DFT results

- Rb2Cs2PCl (R-3m): DFT-PBE unit cell dimension a 5.966 Å, cell length c 28.21 Å
- antifluorite Li2O, (111) surface, 5.3 Å thick layer: HSE06@PBE calculated energy gap 4.18 eV; vs lab value: bulk Li2O (Fm-3m): band gap 8.0 eV (single crystal)
- WP (P63mc), (10-10) surface, 7.8 Å thick layer: WC D(E) averaged from about 0.4 eV below to about 0.4 eV above EF 0.824 states/eV per atom
- KRbTa2O6 (C2/m): DFT-r2SCAN (remark: doubtful: it includes the strain energy of another functional's geometry) heat of formation -2.89 eV per atom
- ZnIn2 (I4/mcm): rSCAN D(E) averaged from about 0.4 eV below to about 0.4 eV above EF 0.374 states/eV per atom
- SiGe7 (P-43m): DFT-PBE heat of formation 0.01 eV per atom
- AuCuSn2 (P-6m2): PET-OMat-S (machine-learned potential) average volume per atom 21.6 Å3/atom
- SrLaI4 (C2/c), (001) surface, 12.4 Å thick layer: DFT-PBE valence band maximum below the vacuum level 2.65 eV
- rhombohedral NaNbO3 (R3c): HSE06@PBE calculated energy gap 4.69 eV; vs lab value: NaNbO3 (Pbcm): band gap 3.4 eV (approximate typical value)
- NbMo (Cmmm), (010) surface, 9.1 Å thick layer: DFT-r2SCAN surface energy 2.64 J m⁻²
- CrNb2CN2 (Immm), (001) surface, 18.4 Å thick layer: SevenNet-l3i5 (machine-learned potential) surface energy 1.87 J m⁻²
- AgAl (P2/m), Pd on the Ag site (next to 10 Ag and 2 Al), 1 out of 16: DFT-PBE unit cell dimension a 5.060 Å, length of lattice vector b 2.951 Å, cell length c 9.211 Å, average distance from the impurity site to the 12 nearest atoms 2.879 Å, relative change in mean atomic volume -0.607 %